{"formula": "CrCaF5", "sg": "P21/c, no. 14", "xc": "r²SCAN+U", "3d-projected electron count per Cr site in the occupied bands": 3.8, "occupied Cr 3d band center relative to the valence band maximum [eV]": -2.21, "2p-projected electron count per F site in the occupied bands": 5.7, "occupied F 2p band center relative to the valence band maximum [eV]": -3.69}
{"formula": "C20H24As2Cl2O4S4", "sg": "P-1, no. 2", "xc": "r²SCAN+rVV10", "2p-projected electron count per C site in the occupied bands": 2.7, "occupied C 2p band center relative to the valence band maximum [eV]": -5.60, "1s-projected electron count per H site in the occupied bands": 0.6, "occupied H 1s band center relative to the valence band maximum [eV]": -5.81, "4s-projected electron count per As site in the occupied bands": 1.8, "occupied As 4s band center relative to the valence band maximum [eV]": -10.43}